DFT results

Compound	Case	Functional	Remark	Result
aluminum (100) surface, bare before adsorption, with 0.8 × 10¹⁴ F atoms/cm² adsorbed	reaction F(g) → F(surface), 1.27 nm^2 surface supercell	r2SCAN+rVV10	this method missed its lab check	average reaction energy from zero to this coverage -5.25 eV
copper (110) surface, bare before adsorption, with 1.4 × 10¹⁴ N atoms/cm² adsorbed	reaction N(g) → N(surface), 0.72 nm^2 surface supercell	r2SCAN+rVV10	this method missed its lab check	average reaction energy from zero to this coverage -4.03 eV
initially bare NiAl(110), after adsorbing 4.3 O per nm²	reaction 1/2 O2(g) → O(surface), 0.92 nm² cell	r2SCAN+rVV10	this method missed its lab check	average reaction energy from zero to this coverage -3.67 eV; mean energy of reaction for raising the coverage from 1.1 per nm² to this value -3.79 eV
α-cristobalite SiO2(101) with 4.9 single silanols per nm², after replacing 4.9 OH per nm² by F	reaction OH(surface) + 1/2 F2(g) → F(surface) + 1/2 O2(g) + 1/2 H2(g), 1.63 nm² cell	HSE06//r2SCAN+rVV10	not checked against measurements	average reaction energy from zero to this coverage -0.65 eV
rearranged form of amorphous Si3N4 with F and NH, after replacing 5.2 N per nm² by 3 F each	reaction N(surface) + 3/2 F2(g) → 3 F(surface) + 1/2 N2(g), 1.16 nm² cell	HSE06//r2SCAN+rVV10	not checked against measurements; a rebuilt layer, which a real surface needn't reach; its edge-sharing tetrahedra may be unusually reactive; one patch of a glass that a learned potential made	average reaction energy from zero to this coverage -10.70 eV
Cl-substituted bixbyite In₂O₃(111) (initially bare, 5.1 O nm⁻² replaced, 2 Cl for each)	reaction O(surface) + 2 HCl(g) → 2 Cl(surface) + H2O(g), 1.78 nm^2 surface supercell	(RPA+rSE)@PBEsol//r2SCAN+rVV10	not checked against measurements; a rebuilt layer, which a real surface needn't reach	average reaction energy from zero to this coverage -1.66 eV
fluorinated rutile SnO₂(110) slab (initially 4.7 terminal F nm⁻² and 4.7 μ-F nm⁻²) with 4.7 O nm⁻² exchanged for 2 F each	reaction O(surface) + F2(g) → 2 F(surface) + 1/2 O2(g), 1.29 nm^2 surface supercell	HSE06//r2SCAN+rVV10	not checked against measurements; a rebuilt layer, which a real surface needn't reach; sensitive to the slab's thickness	average reaction energy from zero to this coverage -3.39 eV
hydroxylated wurtzite ZnO(0001), with 5.6 bridging OH per nm², after adsorbing 0.9 HCl per nm²	reaction HCl(g) → HCl(surface, split or whole), 1.08 nm² cell	(RPA+rSE)@PBEsol//r2SCAN+rVV10	not checked against measurements; a rebuilt layer, which a real surface needn't reach; the polar slab has an unscreened field	average reaction energy from zero to this coverage -2.08 eV
reorganized form of the bare monoclinic HfO₂ (001) facet after removal of 5.7 O/nm² and addition of 2 Br in place of each	reaction O(surface) + 2 HBr(g) → 2 Br(surface) + H2O(g), 1.05 nm^2 surface supercell	RPBE//r2SCAN+rVV10	not checked against measurements; a rebuilt layer, which a real surface needn't reach	average reaction energy from zero to this coverage -0.49 eV; mean energy of reaction for raising the coverage from 2.8 per nm² to this value -0.06 eV
initially bare Ni(111), after adsorbing 14.4 Cl per nm²	reaction Cl(g) → Cl(surface), 0.62 nm² cell	rev-vdW-DF2//r2SCAN+rVV10	r2SCAN+rVV10 missed its lab check; a rebuilt layer, which a real surface needn't reach; its electronic state is in doubt	average reaction energy from zero to this coverage -2.75 eV
initially bare Si0.5Ge0.5(100), with buckled dimers (p(2×2)), after adsorbing 6.5 Br per nm²	reaction HBr(g) → Br(surface) + 1/2 H2(g), 1.23 nm^2 surface supercell	RPBE//r2SCAN+rVV10	r2SCAN+rVV10 missed its lab check on metals; one random arrangement of the alloy	average reaction energy from zero to this coverage -1.16 eV
Si(111) with one H on every top Si atom after H→Cl exchange of 0.9 per nm²	reaction H(surface) + HCl(g) → Cl(surface) + H2(g), 1.15 nm^2 surface supercell	rev-vdW-DF2//r2SCAN+rVV10	r2SCAN+rVV10 missed its lab check on metals	average reaction energy from zero to this coverage -0.89 eV
rearranged model of OH-containing a-InGaZnO₄ with HCl adsorbed at an areal density of 3.4 nm⁻²	reaction HCl(g) → HCl(surface, split or whole), 1.16 nm^2 surface supercell	RPBE//r2SCAN+rVV10	not checked against measurements; a rebuilt layer, which a real surface needn't reach; one patch of a glass that a learned potential made	average reaction energy from zero to this coverage -0.92 eV; mean energy of reaction for raising the coverage from 1.7 per nm² to this value -0.61 eV
monolayer MoS₂ with 8.6 × 10¹⁴ cm⁻² of adsorbed chlorine	reaction HCl(g) → Cl(surface) + 1/2 H2(g), 1.40 nm^2 surface supercell	HSE06//r2SCAN+rVV10	not checked against measurements; a rebuilt layer, which a real surface needn't reach	average reaction energy from zero to this coverage 1.35 eV
platinum (111) surface, bare before adsorption, with 7.5 × 10¹⁴ Br atoms/cm² adsorbed	reaction 1/2 Br2(g) → Br(surface), 0.80 nm^2 surface supercell	rev-vdW-DF2//r2SCAN+rVV10	r2SCAN+rVV10 missed its lab check; a rebuilt layer, which a real surface needn't reach; r2SCAN+rVV10's magnetism here may be an artefact	average reaction energy from zero to this coverage -1.24 eV; mean energy of reaction for raising the coverage from 5.0 per nm² to this value -0.91 eV
4H-SiC(0001), with one H on each top Si atom, after adsorbing 4.1 H per nm²	reaction 1/2 H2(g) → H(surface), 0.98 nm^2 surface supercell	r2SCAN+rVV10	this method missed its lab check on metals; a rebuilt layer, which a real surface needn't reach; on the hexagonally stacked one of this polytype's two terraces	average reaction energy from zero to this coverage 0.47 eV; mean energy of reaction for raising the coverage from 2.0 per nm² to this value 0.23 eV